Computed values

intergranular diffusion of Ga along the Σ5 (310)[001] symmetrical tilt boundary in fcc Au / PBEsol (remark: the same calculation in r2SCAN missed its lab check) / vacancy-mediated migration barrier of substitutional Ga on Au sites along [001], as an Ga–vacancy pair: 0.51 eV / vacancy-mediated migration barrier of substitutional Ga on Au sites along [1-30], as an Ga–vacancy pair: 0.51 eV / gallium interstitial or interstitialcy migration barrier in the [001] direction: 0.35 eV / gallium interstitial or interstitialcy migration barrier in the [1-30] direction: 0.59 eV